ZnSnSi2O7 [C2] by MACE-MPA-0 (machine-learned potential) => lowest zone-center optical phonon frequency (negative if imaginary) 20.82 cm-1
lutetium aluminum hafnium oxide (LuAlHfO5) [Amm2], 4 GPa by GGA-PBEsol => computed band gap Eg 3.47 eV